[r2SCAN+rVV10] amorphous SiO2 of ordinary density, built by bond switching, one Ne atom, at one cell's bottleneck, centred 2.52 Å from the nearest atom of the undisturbed glass, closest contact Ne to O 2.59 Å, at the transition state (remark: the glass is a bond-switching model): Ne Bader charge = -0.02 e, largest atomic displacement u_max (glass atoms only) = 0.08 angstrom, strain energy of the glass network = 0.02 eV
[r2SCAN+rVV10] amorphous organosilicate dielectric (SiCOH) averaging 0.67 methyl groups per silicon atom (simulated as Si27C18O45H54), one Ne atom, at the transition state in the bottleneck of one simulation cell, centered 1.91 Å from the nearest atom of the unperturbed glass, shortest contact Ne···H 2.45 Å (remark: the glass is a bond-switching model; a lower path may be missing): Ne Bader charge = -0.02 e, largest atomic displacement u_max (glass atoms only) = 0.71 angstrom, strain energy of the glass network = 0.04 eV
[r2SCAN+rVV10] hydrogenated amorphous silicon nitride (SiN:H) with 20% H (modelled as Si44N62H26), one Ne atom, at one cell's lowest site, centred 2.18 Å from the nearest atom of the undisturbed glass, closest contact Ne to H 2.26 Å, at rest (remark: the glass is a bond-switching model): Ne Bader charge = -0.04 e, largest atomic displacement u_max (glass atoms only) = 0.12 angstrom, strain energy of the glass network = 0.02 eV
[r2SCAN+rVV10] borophosphosilicate glass with three B and two P to 14 Si (modelled as Si28B6P4O75), one Ne atom, at one cell's lowest site, centred 3.05 Å from the nearest atom of the undisturbed glass, closest contact Ne to O 3.05 Å, at rest (remark: the glass is a bond-switching model): Ne Bader charge = -0.02 e, largest atomic displacement u_max (glass atoms only) = 0.02 angstrom, strain energy of the glass network = 0.00 eV